Computed values

Q: What does r²SCAN+rVV10 give for KC6O3NH2Cl2 (space group P-1)?
A: The single-crystal elastic constant C24 is -3.1 GPa, the single-crystal elastic constant C25 is -1.1 GPa, the single-crystal elastic constant C26 is 6.2 GPa, the single-crystal elastic constant C34 is -6.3 GPa, the single-crystal elastic constant C35 is -1.3 GPa and the single-crystal elastic constant C36 is 3.2 GPa.

Q: What does r²SCAN give for InGa$_2$Sn$_2$ (space group P4/mbm)?
A: The interband ε$_2$ at 3 eV is 7.3 and the interband ε$_2$ at 5 eV is 1.5.

Task: estimate the r²SCAN result for Rh$_3$SiB (space group P2$_1$/m).
Answer: V$_{zz}$ at the Si nucleus 2.30 ×10²¹ V/m², η$_Q$(Si) 0.54, V$_{zz}$ at the B nucleus -1.18 ×10²¹ V/m², η$_Q$(B) 0.80, size of the B NMR quadrupolar coupling C$_Q$ 1.16 MHz and highest pure quadrupole resonance frequency of boron 0.638 MHz

Task: estimate the r²SCAN+rVV10 shifted to the HSE06 gap result for Pb$_4$Bi$_2$S$_7$ (space group R-3m).
Answer: n$_∞$ 3.69, electronic contribution to the dielectric constant 13.6, index of refraction at 589 nm 4.67, birefringence in the long-wavelength limit 0.087, birefringence at 589 nm 0.003 and threshold energy for direct absorption of 1 per micrometer 1.26 eV

Task: estimate the HSE result for YBi$_2$SbO$_8$ (space group Cmmm).
Answer: theoretical band gap with SOC 0.00 eV

Task: estimate the r²SCAN result for Pd6ZnSb (space group P4/mmm).
Answer: ratio of absorption cross-section to particle volume for a small sphere suspended in water at wavelengths of 400 to 700 nm 14 μm²/μm³ and ratio of absorption cross-section to particle volume for a small sphere suspended in water at wavelengths of 700 to 1350 nm 3.3 μm²/μm³

Q: What does r²SCAN give for Zr$_{10}$Zn$_3$Bi$_3$ (space group P-62m)?
A: The ratio of absorption cross-section to particle volume for a small sphere suspended in water at wavelengths of 400 to 700 nm is 16 μm²/μm³ and the ratio of absorption cross-section to particle volume for a small sphere suspended in water at wavelengths of 700 to 1350 nm is 5.2 μm²/μm³.

Task: estimate the r²SCAN+rVV10 result for Pb$_2$HgCl$_4$ (space group C2/m).
Answer: density of states effective mass for electrons 0.35 m_0, N$_c$ at 300 K 5.3e+18 cm⁻³, energy separation to the next conduction band 2.09 eV, hole effective mass m$_p$* 0.55 m_0, effective hole mass for density of states calculations 1.4 m_0 and N$_v$ at 300 K 4e+19 cm⁻³

Q: What does HSE give for RuRh2Pt2 (space group Immm)?
A: The theoretical band gap is 0.00 eV.

Task: estimate the r²SCAN result for SrPd$_2$Si (space group Pmmn).
Answer: shear modulus μ 20.0 GPa, Young's modulus 54.8 GPa, lateral contraction ratio ν 0.37, mass density 6.42 g/cc, incompressibility K 68.9 GPa and elastic anisotropy (universal index) 3.3

Task: estimate the r²SCAN result for BaCePt$_2$As$_2$ (space group P-3m1).
Answer: Pt 5d electron count per atom (filled states) 9.1, Pt 5d-band center vs. E$_F$ (occupied states) -3.17 eV, As 4s electron count per atom (filled states) 1.6, As 4s-band center vs. E$_F$ (occupied states) -11.11 eV, As 4p electron count per atom (filled states) 3.9 and As 4p-band center vs. E$_F$ (occupied states) -3.08 eV

Task: estimate the r²SCAN result for EuO6SnTe (space group P312).
Answer: maximum local spin magnetic moment μ$_{spin}$ within a sphere 6.59 Bohr magnetons

Q: What does r²SCAN give for BiRh$_2$Se$_2$ (space group P2$_1$/m)?
A: The DOS(E$_F$) (with SOC) is 0.45 per eV per atom.

Task: estimate the r²SCAN result for Ni$_2$Pt$_6$Zn (space group P4$_2$/mnm).
Answer: V/N 14.1 A^3/atom

Q: What does r²SCAN give for AgMg3Se4 (space group Pm-3m)?
A: The free-carrier plasma frequency is 3.24 eV, the RMS Fermi velocity is 7.17 ×10⁵ m/s and the product of resistivity and mean free path is 34.2 ×10⁻¹⁶ Ω m².

Task: estimate the HSE result for CuNiCoO$_4$ (space group Imma).
Answer: magnitude of the largest Ni magnetic moment within atomic spheres 0.99 Bohr magnetons, magnitude of the largest Cu magnetic moment within atomic spheres 0.75 Bohr magnetons and magnitude of the largest O magnetic moment within atomic spheres 0.10 Bohr magnetons